First-principles data

HLE17 predicts that Na4CdHgSn2Se8 (space group P-42m) has a hole mass (harmonic mean over directions) of 0.916 m_e.
HSE03 gives the (10-10) surface of MgHfN2 (space group R-3m) (5.5 Å film) (remark: doubtful: it includes the strain energy of another functional's geometry) a surface energy of 3.5 J/m².
HSE12s predicts that an indium substitutional on titanium in hexagonal TiB2 (1 of 8 replaced) has a density of states within about 0.4 eV of the Fermi level of 0.114 states/eV per atom.
r²SCAN gives TaCo2Al (space group Fm-3m) (remark: doubtful) a spin polarisation near the Fermi level of 97.53 %.
PBEsol predicts that the (100) surface of VCoGe (space group Pnma) (11.9 Å film) has a surface energy of 2.4 J/m².
optPBE-vdW gives a neutral vacancy on the barium sublattice (14-fold site) in Ba3 Ga2 In3 (space group P63/mmc) (cell size N_atoms = 32) a density of states within about 0.4 eV of the Fermi level of 0.568 states/eV per atom.
PET-OMAD-S (machine-learned potential) gives the (10-10) Ir2 La3 Pt1 Sn3 surface (space group P-62m) (6.5 Å thick) a surface energy of 1.1 J/m².
r2SCAN+rVV10 predicts that the (110) surface of NbPd3Zn2 (space group P4/mmm) (8.0 Å film) has a surface energy of 2.1 J/m².
HSE06 predicts that the (010) Cd4 Mg1 Se1 Te4 surface (space group Cm) (6.8 Å thick) has a surface energy of 0.3 J/m².
r2SCAN+SOC gives a germanium substitutional on aluminum in Al2 N1 Ti6 (space group P-3m1) (1 of 6 replaced) a density of states within about 0.4 eV of the Fermi level of 0.893 states/eV per atom.
MS-PBEl predicts that a phosphorus substitutional on nitrogen (site 5 of 7) in Hf3 N7 Ti1 Zr3 (space group I4mm) (P doping level: 7.14%) has a density of states within about 0.4 eV of the Fermi level of 0.354 states/eV per atom.
PET-OMAD-S (machine-learned potential) gives Au1 C2 Cu1 V4 (space group P-6m2) a volume of 12 Å³ per atom.
SevenNet-0 (machine-learned potential) predicts that a bromine substitutional on fluorine in CsCl-type KF (1 of 16 replaced) has a substitution energy of 2.4 eV.
PET-OMat-S (machine-learned potential) predicts that the (110) Pb5 S1 Se2 Te2 surface (space group I4mm) (8.8 Å thick) has a surface energy of 0.2 J/m².
HSE06 gives a neutral Al vacancy (site 3 of 3) in Sc6ZnAl5 (space group Cmmm) (36-atom cell, from the pure elements) (remark: doubtful: it includes the strain energy of another functional's geometry) a defect formation energy of 1.7 eV.
PBEsol+D3(BJ) gives the (010) surface of Cs2PbZn2S4 (space group C2/m) (4.0 Å film) (remark: doubtful: it includes the strain energy of another functional's geometry) a surface energy of 0.6 J/m².
PBEsol gives ScRhCoIn (space group F-43m) (remark: without LO-TO splitting) a top optical phonon of 245 cm⁻¹.
rVV10 predicts that a neutral vacancy on the sulfur sublattice (site 1 of 4) in Pt1 S4 Ti1 (space group P-3m1) (36 atoms per supercell, pure elements as reference) has a defect formation energy of 2.1 eV.
PBEsol predicts that Cd1 O6 Sn1 W1 (space group P42nm) has a lowest optical phonon at the zone centre (negative if imaginary) of 63.56 cm⁻¹.
r²SCAN predicts that the (11-20) Au2 Ge2 Sc1 Y1 surface (space group P3m1) (4.4 Å thick) has a calculated band gap of 0.0 eV.
optB88-vdW predicts that a gold substitutional on platinum (site 1 of 4) in Co1 Ni3 Pt4 Si8 (space group Pm) (1 of 8 replaced) (remark: doubtful: it includes the strain energy of another functional's geometry) has a substitution energy of 1.7 eV.
HISS predicts that the (100) Br4 Ca1 Tl2 surface (space group C2/m) (18.3 Å thick) has a calculated smallest direct gap of 4.716 eV.
PET-OMat-S (machine-learned potential) gives a neutral phosphorus interstitial in Al3 As4 Ga4 P3 (space group R3m) (42 atoms per supercell, pure elements as reference) a defect formation energy of 2.6 eV.
r²SCAN predicts that the (10-11) surface of GdGa2 (space group P6/mmm) (10.8 Å film) has a net moment of 2.4 μB per atom.
PBEsol predicts that a neutral Po vacancy in Ba2PoMnO6 (space group Fm-3m) (40-atom cell) (remark: not the ground state; doubtful) has a net spin moment of the cell of 8 μB.
r2SCAN+D3(BJ) predicts that a neutral vacancy on the yttrium sublattice in Cu1 Sc1 Y1 (space group P31m) (27 atoms per supercell, pure elements as reference) has a defect formation energy of 3.1 eV.
revTPSS predicts that Co3Ni3GeSi5 (space group Pmm2) has a density of states within about 0.4 eV of the Fermi level of 0.369 states/eV per atom, a spin polarisation near the Fermi level of -26.58 % and a largest spin moment on one atom of 0.540 μB.
HISS predicts that the (110) Cu1 Hf1 Ti1 surface (space group P4/nmm) (6.5 Å thick) has a work function of 4.0 eV.
HSE06 gives Al1 Ga2 P3 (space group Pm) a calculated widest gap near the Fermi level of 2.270 eV and a calculated gap between filled and empty levels of 2.270 eV.
PBEsol+SOC gives Ba1 Cr1 F8 Sr2 (space group P-1) (remark: doubtful) a mean electron mass of 6.98 electron masses.
PBEsol gives the (10-10) Mo1 Ta5 surface (space group P-3m1) (4.0 Å thick) a density of states within about 0.2 eV of the Fermi level of 1.505 states/eV per atom.
r2SCAN+rVV10 predicts that A15 V3Pd has a density of states within about 0.4 eV of the Fermi level of 1.262 states/eV per atom.